Computed values

- gas-phase ion-pair formation e⁻ + MoCl4(NCMe) → MoCl3(NCMe)⁺ + Cl⁻ + e⁻, NCMe: acetonitrile: B2GP-PLYP-D3(BJ)//ωB97X-D3(BJ) (remark: not checked against measurements) 0 K thermochemical threshold energy 6.88 eV
- the gas-phase dissociative ionization e⁻ + MeNHNH2 → NH2NHCH2 + H⁺ + 2 e⁻, parent molecule: methylhydrazine: CCSD(T)//ωB97X-D3(BJ) 0 K thermochemical threshold energy 17.54 eV
- model native oxide of Mo: a-MoO3, 4.1 OH nm⁻², tetrakis(dimethylamido)hafnium adsorbed on a full inhibitor layer of acetic acid (bound by AcOH + OH* → C2H3O2* + H2O; 4.1 per nm²), less one molecule per cell,, 1.46 nm² surface unit cell: transition-state theory on rev-vdW-DF2//r2SCAN+rVV10 (remark: not checked against measurements; a structure isn't fully relaxed; its electronic state is in doubt; one patch of a glass that a learned potential made; the reference layer relaxed to a lower form; with estimated vibrations) Arrhenius activation energy of molecular desorption at 250 °C 1.20 eV, common logarithm of k_des in s⁻¹ for the molecularly adsorbed species leaving intact at 150 °C 6.1, common logarithm of k_des in s⁻¹ for the molecularly adsorbed species leaving intact at 250 °C 8.9, common logarithm of k_des in s⁻¹ for the molecularly adsorbed species leaving intact at 350 °C 10.7
- gas-phase dissociation Hf(NMe2)4⁻ → Hf(NMe2)3 + NMe2⁻: ωB97M-V//ωB97X-D3(BJ) (remark: not checked against measurements; the ion is at best metastable) energy of dissociation at 0 K 2.97 eV
- fcc-Au Σ13 symmetric tilt GB with boundary plane (320) and misorientation axis [001]: LAK + Landauer transport (remark: the same calculation in r2SCAN missed its lab check) resistance-area product 0.138 fΩ m², average electron reflection coefficient 11.0 %, conductance per area from the Landauer formula 0.7998 ×10¹⁵ S/m²
- H-terminated Si(100)-(2×1) (one H per dimer atom), gain peak (mostly the rock of CH3 bonded to N; the higher in wavenumber of 2 such) in the infrared difference spectrum (after less before, reacting groups only, field normal to the surface, 20 cm-1 line width) of the step Si-H* + Hf(NEtMe)4 → Si-NEtMe* + HfH(NEtMe)3, 1.2 nm² supercell: r2SCAN+rVV10 (remark: the product may have lower forms) harmonic wavenumber 1240 1/cm
- *OH → *H + *O on Ir(111), O precoverage 9.7 atoms/nm², 1.03 nm² surface supercell: rev-vdW-DF2 (remark: this method missed its lab check on clean surfaces' barriers; the layer rearranges into a higher form than its reference, and a lower one may exist; the barrier may be too high, as the path starts above the reactants' lowest state; the search may have missed a lower arrangement of the layer) forward activation barrier from the adsorbed reactant 1.67 eV, ETS − E(separately adsorbed products) 0.81 eV
- thermal ALD of Rh on Rh(111) from Rh(EtCp)(CO)2, then O3, doses: 10 Pa for 2 s then 100 Pa for 10 s, with 5 s purges: a mean-field microkinetic model on rev-vdW-DF2 (worse than guessing on published processes) (remark: this model missed its lab check; the model has no sink for the precursor's carbon, so any that stays limits growth; no sign that the precursor is stable; rests on which adsorbates are assumed to crowd each other; the precursor may go on decomposing, so the real window may end far lower; the film may be impure; by-products leave only because the model's crowding weakens their binding) upper edge of the ALD window within the scanned range of 50 to 400 °C 400 °C
- amorphous GaZnO_x (Ga/Zn = 1/2), O vacancy (charge +1; the missing O was bonded to 1 Ga and 3 Zn; nearest metals Ga at 1.9 Å, Zn at 2.2 Å, Zn at 2.3 Å, Zn at 2.5 Å and Zn at 3.5 Å): HSE06 on r2SCAN geometries (remark: not checked against measurements; a learned potential made the glass; it may ionize in a larger cell; this form is never the stable one in HSE06) rms width of the whole ESR spectrum from In, Ga and H hyperfine coupling 107.2 mT, square root of the second central moment of the full EPR spectrum due to In, Ga and H hyperfine interactions without the nucleus contributing most 1.2 mT, spin-density participation ratio normalised to a cell of about 160 atoms 0.031
- rutile cell of 8 TiO2 formula units in which tin replaces 1 of the titanium atoms, (001) film at -2% biaxial strain, space group Immm, the ideal rutile cell's axes a ≤ b: r2SCAN+rVV10 (remark: not checked against measurements; functionals give different space groups) a 4.518 Å, lattice parameter b 4.518 Å, unit cell parameter c 3.024 Å, V/Z 30.86 Å3, max(abs(α − 90°), abs(β − 90°), abs(γ − 90°)) 0.1 degrees
- wurtzite-type Al0.67Sc0.33N containing Hf at 6.25% of cation sites and charge-balancing cation vacancies at 2.08% of cation sites, zero stress, one Al28Sc16Hf3N48 special quasirandom structure (SQS), single-domain: PBEsol (remark: not checked against measurements) C11 274 GPa, C12 149 GPa, C13 130 GPa, C33 163 GPa, C44 99 GPa
- the gas-phase dissociative ionization e⁻ + As(O)H2 → AsH2⁺ + O + 2 e⁻: ωB97M-V//ωB97X-D3(BJ) (remark: not checked against measurements) 0 K thermochemical threshold energy 12.57 eV
- AlH2(EtCp) adsorbed on Al-terminated RuAl(100): r2SCAN+rVV10//rev-vdW-DF2 (remark: the same calculation in rev-vdW-DF2 missed its lab check on binding energies) free energy of adsorption with harmonic vibrational contributions at 200 °C and 10 Pa -1.36 eV, free energy of adsorption with harmonic vibrational contributions at 300 °C and 10 Pa -1.06 eV, free energy of adsorption with harmonic vibrational contributions at 400 °C and 10 Pa -0.76 eV
- cubic Ta (space group Im-3m, cubic), free-standing (100) nanofilm (thickness 1.82 nm), 11-layer slab: r2SCAN g(EF), electronic density of states per atom at the Fermi level 1.11 states/(eV atom)
- monoclinic (P21/c) Hf0.5Zr0.5O2 with Al on 6.25% and Si on 3.12% of cation sites and compensating vacancies on 1.56% of O sites, unstressed, disorder represented by a single Zr15Hf14Al2SiO63 quasirandom cell: r2SCAN (remark: not checked against measurements) shortest axis of the pseudocubic unit cell 5.123 Å, intermediate pseudocubic lattice parameter 5.134 Å, longest pseudocubic lattice constant 5.337 Å
- O vacancy (V_O) in an MIM stack of amorphous SiO2 with TaN(001) electrodes, 4.0 more O atoms/nm², amorphous SiO2 region, 9.9 Å away from the last atomic plane of the electrode at interface 2, bonded to 2×Si, 8.0×10¹³ cm⁻²: LAK (remark: one site in one model; in the electrode's N vacancy, the O ends in a void beside the site; not checked against measurements) scavenging energy for moving this site's O to an interstitial site inside the electrode (negative = favourable) 3.58 eV, scavenging energy for moving this site's O into an existing N vacancy in the electrode (negative = favourable) 3.89 eV
- interstitial O in amorphous InGaZnO4, at a site where it rests at charge 0 as a peroxide ion, with O bonded to Ga at 1.94 Å, In at 2.21 Å, and O bonded to In at 2.10 Å, Zn at 2.17 Å: HSE06 (relaxed in HSE06) (remark: a learned potential made the glass; not checked against measurements, and a related check on crystals missed; one site in one model) defect correlation energy U_eff -0.57 eV
- gas-phase dissociative ionization e⁻ + SiF4(NMe3) → SiF3(NMe3) + F⁺ + 2 e⁻: ωB97M-V//ωB97X-D3(BJ) (remark: not checked against measurements) 0 K thermochemical threshold energy 24.25 eV
- a free-standing (112) film of 8 cation layers cut from tetragonal (P42/nmc) Hf0.5Zr0.5O2, indexed on a 3.6 × 3.6 × 5.2 Å cell, Hf and Zr in alternate planes, with 1 × (O added as a peroxide) on each face per 37 Å² cell: r2SCAN+rVV10 (remark: not checked against measurements) average bond distance in metal layer 1 counting inward from the surface (mean of top and bottom) 2.109 Å, average bond distance in metal layer 2 counting inward from the surface (mean of top and bottom) 2.146 Å, average bond distance in metal layer 3 counting inward from the surface (mean of top and bottom) 2.178 Å, average bond distance in metal layer 4 counting inward from the surface (mean of top and bottom) 2.130 Å
- solid Ga(iPr-amd)2Cl, molecular crystal, space group C2/c, 2 formula units per primitive cell: rev-vdW-DF2 ρ_calc 1.338 g/cc, lattice constant along the unique axis 12.719 Å
- SiO2 on strained Si0.75Ge0.25(001), lattice-matched in-plane to Si, Si dangling bond (backed by two Si and one Ge, a model of the Pb1 centre) near the interface, 1.0 Å into the Si0.75Ge0.25 from interface 1, total charge 0, reaction: Si-H + HF → Si-F + H2: RPBE (remark: one path at one site in one model; the reactants have a lower arrangement; not checked against measurements) barrier for the forward reaction 1.40 eV
- In-Ga-Zn oxide (amorphous, 2:2:1 metal atomic ratio), Ga atom (bonded to 4 O; to 5 O without the defect; 3.79 Å from the defect) at interstitial H (charge -1; as H on metal; nearest metals Ga at 1.8 Å, In at 1.9 Å, Ga at 2.8 Å, In at 3.1 Å and In at 3.3 Å): r2SCAN (remark: not checked against measurements; a learned potential made the glass; usually not the lowest form at this charge; without the cell's charged background, about 0.2 eV higher per unit of positive charge; with the core hole its sign may differ) ΔEB(Ga 1s, initial state) with respect to the pristine-film Ga average -0.02 eV, initial-state Ga 1s core-level binding energy shift relative to the same atom in the defect-free structure 0.02 eV
- lead-doped tetragonal ZrO2 (space group P42/nmc) with Pb on 3.12% of its cation sites and compensating vacancies on 1.56% of its O sites, unstressed, disorder represented by a single Zr31PbO63 quasirandom cell: HSE06 on r2SCAN+rVV10 geometries (remark: not checked against measurements) HOMO energy relative to the polar Pca2_1 phase, anion-aligned 0.18 eV, conduction-band-minimum shift from the polar Pca21 phase's value, anion-aligned 0.34 eV
- gas-phase ligand exchange Cu(hfac)(vtms) + AlH3 → CuH(vtms) + AlH2(hfac), hfac: hexafluoroacetylacetonate, vtms: vinyltrimethylsilane, SiC5H12: ωB97X-D3(BJ) 298 K reaction entropy at 1 bar 30.1 J/(mol K), ΔZPVE from reactants to products 5.6 kJ mol⁻¹
- RuSi (space group Pm-3m), Si vacancy: RPBE + dilute-defect thermodynamics (remark: the same calculation in r2SCAN missed its lab check on diffusion in compounds) apparent defect formation energy at 300 °C, stoichiometric composition 0.66 eV, apparent activation energy of defect formation at 300 °C for a 0.2 at.% Ru excess 0.00 eV, apparent activation energy of defect formation at 300 °C for a 0.2 at.% Si excess 1.32 eV
- SiH(NMe2)3 adsorbed on bare cubic TaN(100), distorted, coverage 0.65 per nm², intact: vdW-DF2 (remark: the same calculation in r2SCAN+rVV10 missed its lab check; the thin slab distorts; the surface is metastable, as it has a lower form) binding energy to the surface (negative if bound) -1.37 eV
- H scission step SiHOC(CF3)(CHC(CF3)(O))* → SiOC(CF3)(CHC(CF3)(O))* + H* on the (0001) facet of Ru: RPBE//rev-vdW-DF2 (remark: not checked against measurements) ΔEr (each adsorbed species calculated separately) -0.25 eV
- free-standing (11-20)-cut membrane of corundum-structured Ga2O3 (R-3c) comprising 6 cationic layers, orientation given in the axes of a 5.0 × 5.0 × 13.4 Å cell, both faces clean: LDA on r2SCAN+rVV10 geometries (remark: not checked against measurements) surface energy (mean of both faces) 1.76 J/m², energy relative to the bulk β (C2/m) phase 348.5 meV per cation, energy of the crystal that it was cut from relative to the bulk β (C2/m) phase -6.1 meV per cation, absolute vacuum-level difference between the two surfaces 0.00 eV
- Al3Sc (space group Pm-3m), P on Al's site: RPBE + defect scattering theory (remark: not checked against measurements) dilute-limit defect resistivity per at.% 10.3 μΩ cm per at.%
- gas-phase reaction SiH4 → SiH3 + H: r2SCAN-D4//PBE0-D3(BJ) bond dissociation energy at 298 K (as an enthalpy) 366.0 kJ mol⁻¹
- Si dangling bond (backed by three N) with added O near the interface of SiO2 on Si3N4, d_int = 2.0 Å (in a-Si3N4, from interface #1): HISS (remark: one site in one model; a lower structure may be missing; the defect moves or rebonds away from this site; the same calculation in HSE06 missed its lab check) Et − Ev (0/-1), a-Si3N4 1.58 eV
- CaSi2 (space group R-3m), randomly placed Si vacancies, 6.1 per 100 lattice sites, or 9% of the Si sites: LDA on PBEsol geometries g(EF), electronic density of states per atom at the Fermi level 0.33 states/(eV atom)